{"compound": "non-crystalline antimony-tellurium (17 at.% Sb and 83 at.% Te)", "method": "r2SCAN+rVV10", "remark": "a learned potential made the glass; this method failed its lab check; its conductivities tend to be low", "Allen–Feldman (AF) thermal conductivity at T = 300 K [W/mK]": 0.153, "300 K thermal diffusivity [mm²/s]": 0.136}
{"compound": "non-crystalline Sn-Si-Ga-O (cation ratio Sn:Si:Ga = 53:27:20)", "method": "r2SCAN+rVV10", "remark": "a learned potential made the glass; this method failed its lab check; its conductivities tend to be low", "Allen–Feldman (AF) thermal conductivity at T = 300 K [W/mK]": 0.678, "300 K thermal diffusivity [mm²/s]": 0.298}